When Co₂ZnSi (Cmmm) is calculated with HSE12, the calculated band gap is 0.00 eV.
As measured, bulk BaCrO4 (Pnma) has a band gap of 2.6 eV. We ran DFT-HSE06 on barium chromate(100) surface (Cmcm) (slab thickness = 7.7 Å) and found that its calculated band gap is 4.37 eV.
When Hf₃ZnGa₃(100) surface (C2/m) (slab thickness = 9.5 Å) is calculated with WC, the calculated band gap is 0.00 eV.
We ran HSE12 on CoSnF₆(101̄0) surface (R3̄) (slab thickness = 4.5 Å) and found that its calculated band gap is 2.49 eV.
We ran DFT-HSE06 on TlAsSe₃(100) surface (P2₁) (slab thickness = 14.3 Å) and found that its calculated band gap is 1.46 eV.
When a (001) slab of ScNiAl₂ (~13 Å thick, outermost Al replaced by Ga) is calculated with HISS, the calculated band gap is 0.00 eV.
When a (100) slab of Sc₂Te (~8 Å thick, outermost Sc replaced by In) is calculated with DFT-r2SCAN, the calculated band gap is 0.00 eV.
When SrRuFeO6 (P312) is calculated with DFT-r2SCAN, the calculated band gap is 0.26 eV.